Calculated properties

Y3Sc7 (space group C2/m) by r2SCAN meta-GGA → average Bader charge of Y 0.54 e, average Bader charge of Sc -0.20 e
calcium bismuth vanadium oxide CaBiVO5 (space group Pbca) by r²SCAN + spin-orbit coupling → valence-band spin splitting Δv 0.00 meV, spin-splitting parameter α of the valence band 0.00 eV Å, spin splitting of the conduction band 0.00 meV, spin-splitting coefficient αCB 0.00 eV Å
RhPt3Sn4 intermetallic (space group P2/m) by r2SCAN meta-GGA → incompressibility 146 GPa
strontium gold germanide Sr2Au2Ge (space group C2/m) by r2SCAN meta-GGA → 4d-projected local density of states at the Fermi level per eV per strontium atom 0.35, 5d-projected local density of states at the Fermi level per eV per gold atom 0.088, 4s-projected local density of states at the Fermi level per eV per germanium atom 0.013, 4p-projected local density of states at the Fermi level per eV per germanium atom 0.85
Ti3TeI4Br3 (space group P3m1) by r²SCAN+U+rVV10 → me* (∥ ab) 6.3 m_0, electron effective mass along [001] 28 m_0
YPt4Ga2Al (space group R-3m) by r2SCAN meta-GGA → ratio of absorption cross-section to particle volume for a small sphere suspended in water at wavelengths of 400 to 700 nm 24 μm²/μm³, ratio of absorption cross-section to particle volume for a small sphere suspended in water at wavelengths of 700 to 1350 nm 3.5 μm²/μm³
LaTi11O20 (space group P-1) by r²SCAN+U → minimum Ti–O interatomic distance 1.85 Å, minimum La–O interatomic distance 2.39 Å
Ba2GaSbAs (space group P21/m) by r²SCAN+rVV10 → centre of gravity of the occupied Sb 5s states with respect to the Fermi energy -9.38 eV, Sb 5p orbital occupancy per atom 4.0, centre of gravity of the occupied Sb 5p states with respect to the Fermi energy -2.51 eV, As 4s orbital occupancy per atom 1.7, centre of gravity of the occupied As 4s states with respect to the Fermi energy -10.27 eV, As 4p orbital occupancy per atom 4.5
TiV3P6O24 (space group R3) by HSE06 hybrid DFT → calculated E_gap 2.07 eV
HfFr2Te3O12 (space group R-3m) by r2SCAN meta-GGA → average Bader volume per Fr atom 37.3 Å³, average Bader volume per Hf atom 9.8 Å³, average Bader volume per Te atom 8.4 Å³, average Bader volume per O atom 14.1 Å³
ZrPd3In2 intermetallic (space group P-3m1) by r2SCAN meta-GGA → real dielectric function ε1(633 nm) -0.34, dielectric loss factor ε″ at 633 nm wavelength 14
Ti2PdPtGe2 (space group Pm) by r²SCAN shifted to the HSE06 gap → long-wavelength refractive index 4.21, ε∞ 17.7, optical constant n at 589 nm 6.46, zero-frequency electronic birefringence Δn(0) 0.004, birefringence at 589 nm 0.037, direct absorption edge (α = 1 μm⁻¹) 1.82 eV
palladium niobium oxide PdNb2O6 (space group C2/c) by r2SCAN meta-GGA → average Bader charge of Pd 1.01 e, average Bader charge of Nb 2.87 e, average Bader charge of O -1.12 e
HoCd3 intermetallic (space group Cmcm) by r2SCAN meta-GGA → DOS at the Fermi level 0.43 per eV per atom
Sr2PdSb3 (space group Pmm2) by r²SCAN+rVV10 → Pd 4d orbital occupancy per atom 9.5, centre of gravity of the occupied Pd 4d states with respect to the Fermi energy -2.92 eV, Sb 5s orbital occupancy per atom 1.8, centre of gravity of the occupied Sb 5s states with respect to the Fermi energy -9.23 eV, Sb 5p orbital occupancy per atom 3.9, centre of gravity of the occupied Sb 5p states with respect to the Fermi energy -2.63 eV
MnAsO4 (space group Pnc2) by r²SCAN+U shifted to the HSE06 gap → na(589 nm) 2.29, n (E ∥ b, λ = 589 nm) 2.47, n (E ∥ c, λ = 589 nm) 2.43